Calculations on an O interstitial defect in ZrN (zirconium nitride) (No. 225) (1 bar O2 atmosphere, in the absence of compound formation) with RPBE on rescaled r²SCAN geometries (remark: not checked against measurements) yield a log₁₀ ceq (dissolved O atoms per host atom, T = 100 °C) of -3.7, a log₁₀ ceq (dissolved O atoms per host atom, T = 400 °C) of -4.3 and a log₁₀ ceq (dissolved O atoms per host atom, T = 800 °C) of -4.6.
With RPBE on rescaled r²SCAN geometries, we obtain for an O interstitial defect in NbC (niobium carbide) (No. 225) (O kicks out one C and occupies its site, O2 partial pressure of 1 bar, neglecting compound formation) (remark: not checked against measurements; the defect's cell may have distorted, which slightly raises its energy) a log₁₀ ceq (dissolved O atoms per host atom, T = 100 °C) of -28.0, a log₁₀ ceq (dissolved O atoms per host atom, T = 400 °C) of -16.9 and a log₁₀ ceq (dissolved O atoms per host atom, T = 800 °C) of -11.7.
With PBEsol on rescaled r²SCAN geometries, we obtain for an O interstitial defect in Nb2N (niobium nitride) (No. 162) (1 bar O2 atmosphere, in the absence of compound formation) (remark: not checked against measurements; beyond the dilute limit, so only a formal value) a log₁₀ ceq (dissolved O atoms per host atom, T = 100 °C) of 29.7, a log₁₀ ceq (dissolved O atoms per host atom, T = 400 °C) of 14.1 and a log₁₀ ceq (dissolved O atoms per host atom, T = 800 °C) of 6.9.
With RPBE on rescaled r²SCAN geometries, we obtain for an O interstitial defect in VC (vanadium carbide) (No. 225) (O kicks out one C and occupies its site, H2O and H2 partial pressures of 1 bar each, neglecting compound formation) (remark: not checked against measurements; run without spin, though r2SCAN would give the crystal moments) a log₁₀ ceq (dissolved O atoms per host atom, T = 100 °C) of -38.3, a log₁₀ ceq (dissolved O atoms per host atom, T = 400 °C) of -21.7 and a log₁₀ ceq (dissolved O atoms per host atom, T = 800 °C) of -13.9.